Simulation summary

wurtzite GaN (P63mc), Pb on Ga's site, charge +1 by r²SCAN (remark: such values missed their lab check) -> initial-state N 1s core-level shift (CLS) in binding energy vs. pristine bulk, mean over 4 atoms 2.1 Å from the defect centre 0.88 eV, initial-state chemical shift of the nitrogen 1s binding energy for one atom 3.2 Å from the centre of the defect, referenced to the perfect lattice 0.55 eV